Sn₂Pb₃SSe₄ (I4/mmm), (100) slab, 8.5 Å film by r2SCAN+rVV10 → ionisation energy 4.58 eV
MgCdZn3Te5, (010) film, about 9 Å thick (on the ordered crystal's own axes), with Se for the outermost Te by HSE06 → ionisation energy 5.99 eV
CrLaF₆ (Fm3̄m), (001) slab, 12.6 Å film by HSE06 → ionisation energy 8.15 eV
HgAg₂I₄ (I4̄2m), (101) slab, 22.6 Å film by HSE12s → ionisation energy 6.71 eV
CdO (Pm-3n), (111) surface, 3.6 Å film by PBEsol → ionisation energy 6.03 eV
SnIn₂TeO₈ (Cmmm), (010) slab, 10.5 Å film by r²SCAN → ionisation energy 7.63 eV
MnTe₂S₆ (C2/m), two-dimensional crystal, 2 layers by HSEsol → ionisation energy 5.91 eV
SnZnO₃ (Pnc2), (010) slab, 7.8 Å film by HISS → ionisation energy 7.24 eV